DFT results

[DFT (PBEsol)] InAgAuPd (I-4m2) (remark: without LO-TO splitting): highest phonon wavenumber at q = 0 (without LO–TO splitting) = 169 cm⁻¹